First-principles data

amorphous InGaZnO4 generated with a cooling rate of 270 K/ps, O atom (bonded to 2 In and 1 Ga; 3.40 Å from the defect) at an O vacancy holding one H (charge +1; as H on metal; the missing O was bonded to 2 In and 2 Zn; nearest metals In at 1.9 Å, In at 2.4 Å, Zn at 2.8 Å, Zn at 2.8 Å and Zn at 3.0 Å)
functional: r2SCAN meta-GGA
remark: such values missed their lab check; a learned potential made the glass
¹⁷O quadrupolar coupling constant C_Q: 4.81 MHz
quadrupole asymmetry parameter η: 0.48

amorphous oxide with a metal composition of In:Ga:Zn = 2:1:3, O atom (bonded to 2 In and 1 Zn; to 3 In and 1 Zn without the defect; 2.72 Å from the defect) at an O vacancy (charge 0; the missing O was bonded to 1 In and 2 Zn; nearest metals In at 1.2 Å, Zn at 2.3 Å, Zn at 2.4 Å, In at 3.0 Å and Zn at 3.1 Å)
functional: HSE06 on r2SCAN geometries
remark: such values missed their lab check; a learned potential made the glass; includes a lasting rearrangement of the glass
¹⁷O quadrupolar coupling constant C_Q: 6.37 MHz

amorphous oxide with a metal composition of In:Ga:Zn = 1:1:2, O atom (bonded to 1 In, 1 Ga and 1 Zn; 3.76 Å from the defect) at interstitial H (charge -1; as a hydroxyl; nearest metals Zn at 2.3 Å, Zn at 2.4 Å, In at 2.5 Å, Zn at 2.8 Å and Zn at 3.1 Å)
functional: HSE06 on r2SCAN geometries
remark: such values missed their lab check; a learned potential made the glass; metals trap two of the electrons, and in HSE06 such forms are almost never as stable as charge +1
¹⁷O quadrupolar coupling constant C_Q: 3.88 MHz

amorphous In-Ga-Zn oxide (In:Ga:Zn = 5:1:3), O atom (bonded to 3 In and 1 Zn; 2.88 Å from the defect) at an O vacancy (charge +2; the missing O was bonded to 3 In and 1 Zn; nearest metals Zn at 2.1 Å, In at 2.5 Å, In at 2.8 Å, In at 2.9 Å and Zn at 3.2 Å)
functional: LAK on r2SCAN geometries
remark: such values missed their lab check; a learned potential made the glass; includes a lasting rearrangement of the glass
¹⁷O quadrupolar coupling constant C_Q: -2.98 MHz

amorphous In-Ga-Zn oxide (In:Ga:Zn = 4:2:3), O atom (bonded to 2 In and 2 Zn at 1.91 to 2.26 Å), defect-free, quenched sample 5
functional: LAK on r2SCAN geometries
remark: such values missed their lab check; a learned potential made the glass
¹⁷O quadrupolar coupling constant C_Q: 1.73 MHz

amorphous oxide with a metal composition of In:Ga:Zn = 2:2:1, O atom (bonded to 1 In, 2 Ga and 1 Zn; 2.87 Å from the defect) at interstitial H (charge -1; as a hydroxyl; nearest metals Zn at 2.3 Å, Zn at 2.4 Å, Ga at 2.7 Å, Zn at 2.7 Å and Ga at 2.7 Å)
functional: HSE06 on r2SCAN geometries
remark: such values missed their lab check; a learned potential made the glass; the structure isn't a minimum in HSE06; metals trap two of the electrons, and in HSE06 such forms are almost never as stable as charge +1
¹⁷O quadrupolar coupling constant C_Q: 4.54 MHz

amorphous oxide with a metal composition of In:Ga:Zn = 2:1:1, O atom (bonded to 2 In, 1 Ga and 1 Zn; 2.33 Å from the defect) at interstitial H (charge -1; as H on metal; nearest metals Zn at 1.5 Å, Ga at 2.1 Å, In at 2.6 Å, In at 3.2 Å and Ga at 3.5 Å)
functional: r2SCAN meta-GGA
remark: such values missed their lab check; a learned potential made the glass; usually not the lowest form at this charge
¹⁷O quadrupolar coupling constant C_Q: -2.36 MHz
quadrupole asymmetry parameter η: 0.36

amorphous In-Ga-Zn oxide (In:Ga:Zn = 1:1:4), O atom (bonded to 4 Zn at 1.92 to 2.07 Å), defect-free, quenched sample 4
functional: HSE06 on r2SCAN geometries
remark: such values missed their lab check; a learned potential made the glass
¹⁷O quadrupolar coupling constant C_Q: 1.30 MHz